Crystal	Space group	System	Method	Average volume per atom [Å³/atom]
Sc2Ga3N5	Pmn21, #31	-	r2SCAN	11.8
BaHfSnTe5	Pc	-	r2SCAN	37.0
V3Co	Fm-3m	-	r2SCAN	12.4
PtO(SeO4)	P212121, #19	-	r²SCAN+rVV10	13.5
Ni3TiTe5	R-3m, #166	-	r²SCAN+rVV10	22.1
PdSnGe	P4/nmm, #129	-	r2SCAN	19.2
Cu5SeS4	C2/m, #12	-	r²SCAN+rVV10	17.1
Pd5C3Bi	C2/c, #15	-	r2SCAN	15.9
MnCoAl	Imma	-	r2SCAN	13.4
Zn3NiTe5	P3, #143	-	r²SCAN+rVV10	26.6
CrHfNSe2	P3	-	r²SCAN+rVV10	17.4
NaHgSb	P63mc, #186	-	r2SCAN	26.2
Sc3Se3S	P-1, #2	-	r²SCAN+rVV10	21.9
YReNSeF2	Immm, #71	-	r²SCAN+rVV10	14.0
AlCrO4F	C2/m, #12	-	r²SCAN+rVV10	12.9
Na2OsF7	P-1, #2	-	r2SCAN	15.1
FeIn2Se3S	P41, #76	-	HSE06+D3	23.2
Cu2AgP2	P1, #1	-	r²SCAN+rVV10	15.3
SnTeS4	P2/c	-	r2SCAN	25.4
InSi2Sb	P21, #4	-	r²SCAN+rVV10	27.5
SrGeO2	P21/m, #11	-	r2SCAN	18.2
Cu2RuO5	C2/c, #15	-	r2SCAN	9.8
ZnGaPO	P21/c	-	r²SCAN+rVV10	16.2
Mo5P3	P63/mcm	-	r²SCAN+rVV10	13.8
Cu2IrO4	P2/m	-	r2SCAN	10.9
Ba3GaTiN4	Cmcm, #63	-	r2SCAN	22.4
LaCmAu2	Pmmn, #59	-	r2SCAN	26.4
GaTiAsO6	P42nm, #102	-	r²SCAN+rVV10	9.7
Sc2RuAl	Fm-3m	-	r2SCAN	17.7
Ba3ZnP3	P1, #1	non-spin-polarized	r2SCAN	28.9
Pr2Cd6O8(O2)	C2/m, #12	-	r2SCAN	15.3
GeRu2O6	P-421m	no spin	r2SCAN	10.0